Computed values

CuMgP2O7 [P-1] was studied in HSE06, where its computed bandgap energy equals 4.2 eV.

BaLaBiCuO₅ [P4mm] was studied in HSE06, where its computed bandgap energy equals 1.6 eV.

Within HSE06, SrZrV₂O₈ [C2/m] is found to have a computed bandgap energy of 4.5 eV.

Ba₈RhAg₆ [R3̄] was studied in r²SCAN, where its computed bandgap energy equals 0.0 eV.

Within HSE06, AcMnIO₆ [P312] is found to have a computed bandgap energy of 2.4 eV.

Ca₂Pt₄InSb₃ [P4̄m2] was studied in r²SCAN, where its computed bandgap energy equals 0.0 eV.

Li4Sr3Ge2N6 [C2/m] was studied in GW (G0W0 from r2SCAN), where its computed bandgap energy equals 3.8 eV.

Within r²SCAN, Nb₁₂NiAl₃ [Pmmm] is found to have a computed bandgap energy of 0.0 eV.